Simulation summary

ωB97M-V/C-PCM//B3LYP-D4 predicts that Si-Si bond cleavage in SiH(SiH3)2-SiH3 (a cluster model of silicon) by OH⁻ in aqueous solution (associative pathway, 3 additional explicit waters, etchant concentration 1 mol/L) (remark: this method missed its lab check; the change with temperature is unreliable) has a log10 of the Eyring rate per bond in s⁻¹ (80 °C, 1 mol/L of etchant) of 4.2.
r²SCAN-D4/SMD//B3LYP-D4 gives aqueous Si–O scission in a Si(OSiH3)3-OH cluster used to model SiO2 (H2O as the attacking species, H2PO4⁻ as the assisting anion) (associative pathway, 3 additional explicit waters, etchant concentration 1 mol/L) (remark: this method missed its lab check; the change with temperature is unreliable) a log10 of the Eyring rate per bond in s⁻¹ (80 °C, 1 mol/L of etchant) of 3.1 and a log10 of the Eyring rate per bond in s⁻¹ (160 °C, 1 mol/L of etchant) of 3.0.
r²SCAN-D4/SMD//B3LYP-D4 predicts that the Ti–O cleavage reaction Ti(OH)3–OSi(OH)3 + H2O2 in water (titanium silicate cluster model, O–O bond unbroken) (3 additional explicit H₂O, etchant at 1 mol L⁻¹, path starting with binding of the new group at the metal center) (remark: this method missed its lab check; the change with temperature is unreliable; the metal has fewer neighbors than in many solids, so may react far more easily than its film; the metal may hold too few waters; ωB97M-V's barriers on metals are below measured ones; forms with a further bridge, which can be much lower, were left out) has a log10 of the Eyring rate per bond in s⁻¹ (80 °C, 1 mol/L of etchant) of 7.2.
PBE0-D3(BJ)/SMD//B3LYP-D4 gives the aqueous oxidation of the Ge-Ge bond of GeH(GeH3)2-GeH3 (a cluster model of germanium) by H2O2 with HF (3 further explicit waters, etchant at 1 mol/L, its parts already together, one-step oxidation) (remark: this method missed its lab check; the change with temperature is unreliable; B3LYP-D4 and ωB97M-V disagree, so the saddle may be misplaced; ωB97M-V's barriers for Ge and SiGe are far above those from measured etch rates) a log10 of the Eyring rate per bond in s⁻¹ (80 °C, 1 mol/L of preassociated etchant) of -8.7.
r²SCAN-D4/SMD//B3LYP-D4 predicts that Si(SiH3)(OH)2-H + H2O (aqueous Si–H cleavage, NH3-assisted, Si cluster model) (associative pathway, 3 additional explicit waters, etchant concentration 1 mol/L) (remark: this method missed its lab check; the change with temperature is unreliable) has a log10 of the Eyring rate per bond in s⁻¹ (80 °C, 1 mol/L of etchant) of 4.6.
ωB97M-V/C-PCM//B3LYP-D4 gives the wet-etch step in which HCl in water breaks the Sc-O bond of the Sc2O3 cluster model Sc(OH)2(H2O)-OSc(OH)2(H2O) (with 3 extra waters treated explicitly, 1 mol L⁻¹ preassembled etchant, metal first coordinates the incoming group) (remark: this method missed its lab check; the change with temperature is unreliable; the metal has fewer neighbors than in many solids, so may react far more easily than its film; the metal may hold too few waters; ωB97M-V's barriers on metals are below measured ones; forms with a further bridge, which can be much lower, were left out) a log10 of the Eyring rate per bond in s⁻¹ (80 °C, 1 mol/L of preassociated etchant) of 5.5.
r²SCAN-D4/SMD//B3LYP-D4 predicts that the cleavage of the Hf–O bond by aqueous OH⁻ in the HfF3-OHf(OH)3 cluster model of HfO2 (microsolvated by 3 additional H2O, c(etchant) = 1 mol/L, bond hydrolysis) (remark: this method missed its lab check; the change with temperature is unreliable; the metal has fewer neighbors than in many solids, so may react far more easily than its film; the metal may hold too few waters; ωB97M-V's barriers on metals are below measured ones; forms with a further bridge, which can be much lower, were left out) has a log10 of the Eyring rate per bond in s⁻¹ (80 °C, 1 mol/L of etchant) of 3.6.
DLPNO-CCSD(T)/CBS//B3LYP-D4 plus ωB97M-V/SMD solvation gives the aqueous cleavage of the Al-P bond of Al(OH)2(H2O)-PH2 (a cluster model of AlP) by HF (3 further explicit waters, etchant at 1 mol/L, a path on which the metal first binds the new group) (remark: this method missed its lab check; the change with temperature is unreliable; the metal has fewer neighbors than in many solids, so may react far more easily than its film; the metal may hold too few waters; ωB97M-V's barriers on metals are below measured ones) a log10 of the Eyring rate per bond in s⁻¹ (80 °C, 1 mol/L of etchant) of 5.6.
LC-ωPBE-D3(BJ)/SMD//B3LYP-D4 predicts that the aqueous cleavage of the In-N bond of In(OH)F(H2O)-NHIn(OH)2(H2O) (a cluster model of InN) by HCl (3 further explicit waters, etchant at 1 mol/L, its parts already together, a path on which the metal first binds the new group) (remark: this method missed its lab check; the change with temperature is unreliable; the metal has fewer neighbors than in many solids, so may react far more easily than its film; the metal may hold too few waters; ωB97M-V's barriers on metals are below measured ones; forms with a further bridge, which can be much lower, were left out) has a log10 of the Eyring rate per bond in s⁻¹ (80 °C, 1 mol/L of preassociated etchant) of 2.8.
PBE0-D3(BJ)/SMD//B3LYP-D4 gives acid-mediated hydrolysis of the silicon–chlorine bond by aqueous H3O⁺ on a halogen-etched silicon surface modeled as a Si(SiH3)3–Cl cluster (associative pathway, 2 additional explicit waters, etchant concentration 1 mol/L) (remark: this method missed its lab check; the change with temperature is unreliable; rough, as its top isn't a saddle; probably too high, as the hydronium must stay beside the bond) a log10 of the Eyring rate per bond in s⁻¹ (80 °C, 1 mol/L of etchant) of -1.0 and a log10 of the Eyring rate per bond in s⁻¹ (160 °C, 1 mol/L of etchant) of 0.0.
PBE0-D3(BJ)/SMD//B3LYP-D4 predicts that the cleavage of the Si–Si bond in the Si cluster model Si(OH)3-SiF3 by HF in water (associative pathway, 3 additional explicit waters, etchant concentration 1 mol/L) (remark: this method missed its lab check; the change with temperature is unreliable) has a log10 of the Eyring rate per bond in s⁻¹ (80 °C, 1 mol/L of etchant) of 4.8.
ωB97M-V/C-PCM//B3LYP-D4 predicts that the aqueous cleavage of the Si-O bond of Si(OH)3-OSi(OH)3 (a cluster model of SiO2) by H3PO4 (2 further explicit waters, etchant at 1 mol/L, associative path) (remark: this method missed its lab check; the change with temperature is unreliable) has a log10 of the Eyring rate per bond in s⁻¹ (80 °C, 1 mol/L of etchant) of 1.8 and a log10 of the Eyring rate per bond in s⁻¹ (160 °C, 1 mol/L of etchant) of 2.0.
PBE0-D3(BJ)/SMD//B3LYP-D4 predicts that the aqueous cleavage of the Ge-Si bond of Ge(OH)2-Si on an edge of a ten-atom cage cut from silicon and capped with H, as on a (100) face, with Si elsewhere (a cluster model of SiGe) by HF (associative pathway, 3 additional explicit waters, etchant concentration 1 mol/L) (remark: this method missed its lab check; the change with temperature is unreliable; ωB97M-V's barriers for Ge and SiGe are far above those from measured etch rates) has a log10 of the Eyring rate per bond in s⁻¹ (80 °C, 1 mol/L of etchant) of -7.8.
ωB97M-V/C-PCM//B3LYP-D4 gives the cleavage of the Al–As bond by aqueous OH⁻ in the Al(OH)2(H2O)-AsH2 cluster model of AlAs (microsolvated by 3 additional H2O, c(etchant) = 1 mol/L, bond hydrolysis) (remark: this method missed its lab check; the change with temperature is unreliable; the metal has fewer neighbors than in many solids, so may react far more easily than its film; the metal may hold too few waters; ωB97M-V's barriers on metals are below measured ones) a log10 of the Eyring rate per bond in s⁻¹ (80 °C, 1 mol/L of etchant) of 9.7.
ωB97M-V/C-PCM//B3LYP-D4 gives the Ge–N bond-breaking step in wet etching of surface-oxidized germanium nitride by aqueous HF with H3O⁺ (GeF3-NH2 cluster) (3 extra explicit H2O, [preassociated etchant] = 1 M, associative mechanism) (remark: this method missed its lab check; the change with temperature is unreliable) a log10 of the Eyring rate per bond in s⁻¹ (80 °C, 1 mol/L of preassociated etchant) of -3.1.
ωB97M-V/C-PCM//B3LYP-D4 gives Hf–O bond cleavage in Hf(OH)3-OHf(OH)3 (a cluster model of HfO2) by F⁻ in aqueous solution (6 additional explicit H₂O, etchant at 1 mol L⁻¹, path starting with binding of the new group at the metal center) (remark: this method missed its lab check; the change with temperature is unreliable; the metal has fewer neighbors than in many solids, so may react far more easily than its film; the metal may hold too few waters; ωB97M-V's barriers on metals are below measured ones; forms with a further bridge, which can be much lower, were left out) a log10 of the Eyring rate per bond in s⁻¹ (80 °C, 1 mol/L of etchant) of 5.7.
PBE0-D3(BJ)/SMD//B3LYP-D4 gives F⁻-induced Si-Ge bond rupture with NH4⁺ present in the SiH(GeH3)2-GeH3 cluster model of SiGe in aqueous media (3 extra explicit H2O, [preassociated etchant] = 1 M, associative mechanism) (remark: this method missed its lab check; the change with temperature is unreliable; ωB97M-V's barriers for Ge and SiGe are far above those from measured etch rates) a log10 of the Eyring rate per bond in s⁻¹ (80 °C, 1 mol/L of preassociated etchant) of -4.0.
ωB97M-V/C-PCM//B3LYP-D4 gives Si–Si bond breaking by F⁻ attack on Si(SiH3)F2-SiH3 in water (cluster model for Si) (associative pathway, 2 additional explicit waters, etchant concentration 1 mol/L) (remark: this method missed its lab check; the change with temperature is unreliable) a log10 of the Eyring rate per bond in s⁻¹ (80 °C, 1 mol/L of etchant) of 4.9.
PBE0-D3(BJ)/SMD//B3LYP-D4 gives the aqueous oxidation of the Si-Si bond of SiH(OSiH3)(SiH3)-SiH3 (a cluster model of silicon's native oxide) by ClO⁻ (single-step oxidation in 1 M etchant, 3 extra water molecules treated explicitly) (remark: this method missed its lab check; the change with temperature is unreliable; only the oxidant's O transfer was searched, and its Cl transfer may be much faster) a log10 of the Eyring rate per bond in s⁻¹ (80 °C, 1 mol/L of etchant) of 3.9.
ωB97M-V/C-PCM//B3LYP-D4 gives wet-chemical Si-H bond oxidation by aqueous H2SO5 in a SiH(GeH3)2-H cluster representing SiGe (one-step oxidation mechanism, with 3 additional explicit waters, etchant as a preformed complex at 1 M) (remark: this method missed its lab check; the change with temperature is unreliable; B3LYP-D4 and ωB97M-V disagree, so the saddle may be misplaced; probably too high, as this functional overestimates saddles with a long O-O bond) a log10 of the Eyring rate per bond in s⁻¹ (80 °C, 1 mol/L of preassociated etchant) of -13.1 and a log10 of the Eyring rate per bond in s⁻¹ (130 °C, 1 mol/L of preassociated etchant) of -10.9.
r²SCAN-D4/SMD//B3LYP-D4 predicts that the aqueous cleavage of the Si-O bond of Si(NH2)2(OH)-OSiH3 (a cluster model of silicon oxynitride) by H2F3⁻ (3 further explicit waters, etchant at 1 mol/L, associative path) (remark: this method missed its lab check; the change with temperature is unreliable; probably overstates the barrier, as another protonated group would leave first) has a log10 of the Eyring rate per bond in s⁻¹ (80 °C, 1 mol/L of etchant) of -0.3.
PBE0-D3(BJ)/SMD//B3LYP-D4 gives W–O bond cleavage in WO2(OH)-OWO2OH (a cluster model of WO3) by F⁻ in aqueous solution (6 additional explicit H₂O, etchant at 1 mol L⁻¹, path starting with binding of the new group at the metal center) (remark: this method missed its lab check; the change with temperature is unreliable; the metal has fewer neighbors than in many solids, so may react far more easily than its film; the metal may hold too few waters; ωB97M-V's barriers on metals are below measured ones; forms with a further bridge, which can be much lower, were left out) a log10 of the Eyring rate per bond in s⁻¹ (80 °C, 1 mol/L of etchant) of 6.9.
PBE0-D3(BJ)/SMD//B3LYP-D4 predicts that solution-phase oxidation of the Si-Si linkage of SiF3-Si(GeH3)3 (a molecular cluster representing SiGe) by HO2⁻ in water (microsolvated by 3 additional H2O, c(etchant) = 1 mol/L, oxidation in multiple steps) (remark: this method missed its lab check; the change with temperature is unreliable; another path, with a much lower barrier, may be taken instead) has a log10 of the Eyring rate per bond in s⁻¹ (80 °C, 1 mol/L of etchant) of 6.7.
PBE0-D3(BJ)/SMD//B3LYP-D4 gives the aqueous cleavage of the Si-Si bond of Si(OH)F-Si on an edge of a ten-atom cage cut from silicon and capped with H, as on a (100) face (a cluster model of silicon) by acid hydrolysis with H3O⁺ (associative pathway, 3 additional explicit waters, etchant concentration 1 mol/L) (remark: this method missed its lab check; the change with temperature is unreliable; probably too high, as the hydronium must stay beside the bond) a log10 of the Eyring rate per bond in s⁻¹ (80 °C, 1 mol/L of etchant) of -6.9 and a log10 of the Eyring rate per bond in s⁻¹ (160 °C, 1 mol/L of etchant) of -5.3.